[r2SCAN meta-GGA] zinc-blende gallium monoarsenide (F-43m, no. 216), O_i center, lowest-energy configuration for each charge state: principal value of the isotropic elastic dipole tensor, P, for q = -2 and EF = E_VBM (positive = expansive) = 3.5 eV
[rev-vdW-DF2] AlCpCl adsorbed on Al-terminated θ-CuAl2(001): d_min(Al_ads-Al_surf) = 2.61 Å, d_min(Cl–Al), adsorbate Cl to surface Al = 2.35 Å, longest Al-C bond length in the adsorbate = 2.46 Å, largest C-C bond length inside the adsorbate = 1.43 Å, r(Al–Cl) within the adsorbate = 2.49 Å
[HISS] beta-Si3N4 (P63/m), Hg on Si's site, net spin 2 μB at charge 0 and 1 μB at charge -1 (remark: such values missed their lab check): emission bandwidth at 0 K for electron capture by a center of charge 0 = 0.48 eV, emission FWHM at 0 K for hole capture in charge state -1 = 0.44 eV
[HISS] zinc-blende Si0.5Ge0.5 (F-43m, no. 216), Hg_Si center, ordered-alloy cell, N↑ − N↓ equivalent to 1 μB with defect charge -1 and 0 μB with defect charge -2 (remark: such values missed their lab check): emission bandwidth at 0 K for electron capture by a center of charge -1 = 0.13 eV, emission FWHM at 0 K for hole capture in charge state -2 = 0.11 eV
[r2SCAN+rVV10] polar orthorhombic ZrO2 whose cation sites are 3.12% Al and 3.12% Sc, with 1.56% of the O sites vacant to compensate, zero stress, one Zr30AlScO63 special quasirandom structure (SQS): mean Bader charge on Al atoms = 2.59 e, mean Bader charge on Zr atoms = 2.69 e, mean Bader charge on Sc atoms = 2.13 e, mean Bader charge on O atoms = -1.35 e
[binary-encounter-Bethe (BEB) theory on Hartree-Fock orbitals with an ωB97M-V threshold] gaseous GeMeCl, name: chloro(methyl)germanium (remark: not checked against measurements): total electron-impact ionization cross section at 10 eV = 0.192 Å², total electron-impact ionization cross section at 12 eV = 0.632 Å², total electron-impact ionization cross section at 15 eV = 1.91 Å², total electron-impact ionization cross section at 20 eV = 4.32 Å², total electron-impact ionization cross section at 30 eV = 7.42 Å², total electron-impact ionization cross section at 50 eV = 9.61 Å²
[PBE0-D3(BJ)] gaseous WOF4(thf), thf: tetrahydrofuran: smallest W-O interatomic distance, central atom to ligand = 1.673 Å, longest W-O bond length, centre to ligand = 2.311 Å, W-F bond length (central atom to ligand) = 1.860 Å, q(W) of the central atom, IAO = 2.25 e, atoms-in-molecules (AIM) charge of the central W atom = 3.32 e
[PBEsol on HSE06 geometries] diamond cubic elemental silicon, B_Si-In_Si, charge -1, spin 1/2, about C3v symmetry, nucleus: Si with 4 Si at 2.36 Å, 6.33 Å from the atom with the most spin, mean of 3 alike: ∫(ρ↑ − ρ↓) dV over the atom's Voronoi cell = 0.009 electrons
[HSE06 hybrid DFT] O_i in a-In-Zn-O (In:Zn = 1:2), at a site where it rests at charge 0 as a peroxide ion, with O bonded to Zn at 2.00 Å, Zn at 2.07 Å, In at 2.24 Å, and O bonded to In at 2.19 Å, In at 2.51 Å (remark: a learned potential made the glass; not checked against measurements, and a related check on crystals missed; one site in one model): (2-/0) charge transition level above the VBM = 1.40 eV
[r2SCAN meta-GGA] InGaZnO4 quenched into the amorphous state at 270 K ps⁻¹, O atom (bonded to 1 In and 2 Ga; 3.48 Å from the defect) at interstitial H (charge +1; as a hydroxyl; nearest metals In at 2.7 Å, Zn at 2.8 Å, In at 2.8 Å, In at 3.1 Å and In at 3.1 Å) (remark: such values missed their lab check; a learned potential made the glass; includes a lasting rearrangement of the glass): oxygen-17 quadrupolar coupling C_Q = 6.61 MHz, asymmetry ηQ of the quadrupole coupling tensor = 0.31
[r2SCAN meta-GGA] Al0.67Sc0.33N with 8.33% cation-site La doping in the layered-hexagonal (h-BN-type) phase, layers held planar, wz (0001) in-plane lattice, ε∥ = -1%, 1 SQS, Al28Sc16La4N48 (remark: not checked against measurements): total energy difference with respect to the wurtzite-phase film = 373.8 meV per formula unit
[r2SCAN+rVV10] TiI4 precursor or reactant on an unpassivated cubic TaN (100) surface, distorted, undissociated, 0.65 molecules/nm² (remark: distant slab atoms move, so it may depend on the cell's size; the thin slab distorts; the surface is metastable, as it has a lower form): sum of the net atomic Bader charges over the adsorbate = -0.80 e, work function shift upon adsorption = 0.59 eV